Computed values

crystal & symmetry & case & functional & result \\
\hline
rhombohedral BeZn4S4Se & R3m & - & r2SCAN meta-GGA & theoretical min. direct gap 2.428 eV \\
tetragonal CaMgIn & P4/nmm & at 4 GPa & r²SCAN+SOC & cell volume per atom 25.5 Å3/atom \\